According to DFT (PBEsol), a (0 0 1) slab of trogtalite (cobalt diselenide) (thickness t = 5.8 Å) has a valence band maximum below the vacuum level of 4.94 eV.
According to HSE06 hybrid DFT, a (11-20) slab of Hg2 S1 Se1 (#156) (thickness t = 4.3 Å) has a valence band maximum below the vacuum level of 6.06 eV.
At the r2SCAN+rVV10 level, a 2D sheet of 1T-germanium diiodide (2 layers thick) shows a valence band maximum below the vacuum level of 5.99 eV.
At the DFT (PBE) level, C4 Pd1 Pt1 Rb4 (#12) shows a Voigt–Reuss–Hill shear modulus of 14.70 GPa, a Hill-averaged Young's modulus of 38.43 GPa, a frequency of the highest optical mode at Γ in the computed cell of 1804 cm-1, an energy of mixing ΔE_mix (reference states: Rb2PdC2 and Rb2PtC2, both in space group P-3m1) of 0.293 meV atom⁻¹, a Voigt-Reuss-Hill Poisson ratio ν_VRH of 0.307 and a v_L (polycrystal) of 3.542 km s⁻¹.
According to DFT (PBE), the neutral point defect Y_{Ta} in M'-yttrium tantalate (simulation box of 24 atoms) has an avg. 1NN radial relaxation around the defect (+ outward, − inward) of 0.200 Å and a largest displacement magnitude among host-lattice atoms of 0.368 Å.
According to PBE+D3(BJ), a sheet of VPBr (P3m1) (2 layers) has an average nearest-neighbor distance ⟨d_NN⟩ of 2.430 Å, an out-of-plane distance between the outermost atoms of 8.808 Å and a mean spacing of neighbouring layers of 5.795 Å.
At the DFT (PBE) level, a (1 0 0) slab of Ge3 Ni1 Pt2 Ti3 (#119) (thickness t = 6.2 Å) shows an E_surf of 1.94 J/m².
At the DFT-LDA level, Hf1 O2 S4 Sr2 Zr1 (#12) (remark: doubtful: the cell and its end members may not have kept one structure) shows an energy of mixing ΔE_mix (reference states: Sr2HfZrO6 and Sr2HfZrS6, both in space group I4/m) of 15.94 meV atom⁻¹.
According to r2SCAN meta-GGA, a (11-20) film of Ca2N (about 9 Å thick, with Ba for the outermost Ca) has a DOS near E_F (about ±0.2 eV) of 0.322 states/eV per atom.
According to DFT-LDA, Cl substituting for S (site 4 of 4) in W3ReS8 (Pmm2) (6.25% Cl) has a DOS near E_F (about ±0.4 eV) of 0.149 states/eV per atom.
At the MS2 level, Co1 Ni3 Si8 (#221) shows a DOS near E_F (about ±0.4 eV) of 0.189 states/eV per atom.
At the DFT (PBEsol) level, the point defect Al_{Zn} (site 1 of 3) in Cd3 S5 Te1 Zn3 (#156) (1 in every 9 substituted) shows an a of 4.026 Å, a unit cell dimension c of 20.06 Å, a mean distance between the dopant and its 4 nearest neighbours of 2.333 Å and a ΔV/V (per-atom volumes) of 1.387 %.
At the DFT-LDA level, C1 Ge4 Si3 (#156) shows a DOS near E_F (about ±0.2 eV) of 0.110 states/eV per atom.
At the MACE-MPA-0 (machine-learned potential) level, Al3 Ga1 Li4 O8 (#5) shows a transverse wave speed c_T in a polycrystalline solid of 4.235 km s⁻¹ and a Debye characteristic temperature from elastic data of 627.7 K.
According to MACE-MPA-0 (machine-learned potential), a (1 0 0) slab of rutile-type iridium dioxide (thickness t = 6.7 Å) has an E_surf of 1.70 J/m².
According to PBE+D3, Li5GaN2Te (P4/mmm) has a theoretical widest DOS gap near the Fermi level E_F of 0.547 eV and a theoretical E_LUMO − E_HOMO of 0.547 eV.
At the DFT (PBE) level, a (1 0 0) slab of Mo1 Nb1 W1 (#42) (thickness t = 6.4 Å) shows an average nearest-neighbor distance ⟨d_NN⟩ of 2.605 Å, a vertical distance between the film's topmost and bottommost nuclei of 4.888 Å and a shortest nearest-neighbor distance of 2.565 Å.
At the rev-vdW-DF2 level, the (11-20) surface of HfSiC2 (R3m) (9.9 Å film) shows a valence band maximum below the vacuum level of 3.90 eV.
At the SevenNet-l3i5 (machine-learned potential) level, a neutral Zr vacancy in ZrO2 (Pca21) (24-atom cell, O-rich) shows a formation energy E_f of 5.26 eV.
According to DFT (PBE), the point defect O_{N} (next to 3 Al and 3 Sc) in Al2 N5 Sc3 (#166) (dopant: O, 20%) (remark: doubtful) has a net μ_spin per cell of 0.125 μ_B and a max. atomic spin moment m_s of 0.041 μ_B.
According to DFT (PBEsol), a (0 1 0) slab of Ga1 In1 N2 (#8) (thickness t = 5.0 Å) has an electron affinity χ of 4.76 eV.
According to DFT (PBE), a (1 0 0) slab of As1 B3 N2 (#44) (thickness t = 5.7 Å) has an E_surf of -0.76 J/m².
At the DFT (PBEsol) level, the point defect Al_{Co} (next to 4 Co, 4 Ni and 4 Pt) in Co3 Fe1 Ni3 Pt1 (#115) (1 in every 12 substituted) shows a substitution energy E_sub of -1.54 eV.
At the DFT (PBE) level, the (110) surface of Mg2SnZnO4 (I4mm) (6.5 Å film) (remark: doubtful: it includes the strain energy of another functional's geometry) shows an E_surf of 0.46 J/m².